Simulation summary

* free pair of neutral oxygen and technetium atoms, collision: head-on, energy: CM frame, electronic state: lowest found: scalar-relativistic LDA (remark: not checked against measurements) minimum interatomic separation R_min in a collision at 1000 eV 0.4386 Å, minimum interatomic separation R_min in a collision at 3000 eV 0.2868 Å
* AlN(0001) slab with three F adatoms per four first-layer Al atoms, surface Al atom (bonded to F and 3 N; 1.7 Å below the adsorbate-free surface's top heavy atom) beside reacted AlMe2Cl (split into C2H6Al (on Al and F) and Cl (on Al)), coverage = 1.00/nm2: PBEsol ΔSCF on r2SCAN+rVV10 geometries (remark: its lab check passed, but had no case like this; the slab has an unscreened polarization field; the slab's own field lowers the top's lines by roughly 0.55 eV against the substrate's; other products may be lower) aluminum 2p3/2 core-electron binding energy shift (ΔCEBE) from the same level in the substrate -0.33 eV
* gaseous TaF4(NH2), name: amidotetrafluorotantalum: ωB97M-V without VV10//ωB97X-D3(BJ) (remark: not checked against measurements) isotropic static electronic polarizability 7.34 Å^3
* surface-bound Al(CH3CH(CH2)CH3)2(acac) on IrAl(110) terminated by both aluminum and iridium atoms, acac: acetylacetonate: r2SCAN+rVV10//rev-vdW-DF2 (remark: the same calculation in rev-vdW-DF2 missed its lab check) adsorbate binding energy (negative = attractive) -2.28 eV, energy of formation from Al(s), CH4(g), H2O(g) and H2(g) 7.48 eV